When the fourth intermediate in the aqueous cleavage of the Si-H bond of SiF3-H by HF2⁻ with NH4⁺ (3 further explicit waters, etchant at 1 mol/L, its parts already together, associative path; at this point: adduct) is calculated with B3LYP-D4/C-PCM, the Si–H(leaving group) distance is 1.494 Å.

When the pre-reactive complex in the gas-phase insertion reaction of SiH(CH3)3 with GeH2 to give CH3Si(CH3)2GeH3 (singlet) is calculated with ωB97X-D3(BJ), the silicon–hydrogen distance for the bond that the reaction cleaves is 1.56 Å, the Mayer bond order of the reaction's scissile Si–H bond is 0.62, the Si–Ge distance (bond formed in the reaction) is 3.01 Å, the Mayer bond order (MBO) of the Si–Ge bond created during the reaction is 0.27, the Ge–H distance (bond formed in the reaction) is 1.79 Å and the Mayer bond order (MBO) of the Ge–H bond created during the reaction is 0.32.